Q: What does r²SCAN+U give for Na2NiV2O4F6·2H2O [P21/c, #14]?
A: The conduction-band effective mass is 7.70 m_0.

Task: estimate the r²SCAN+U result for NaMn2CrCl8 [P2/m].
Answer: conduction-band effective mass 1.20 m_0

Q: What does r²SCAN+rVV10 give for Fr3Cd2Cl7 [I4/mmm]?
A: The conduction-band effective mass is 0.47 m_0.

Task: estimate the DFT (r2SCAN) result for LuAgS2 [I41/amd, #141].
Answer: conduction-band effective mass 0.30 m_0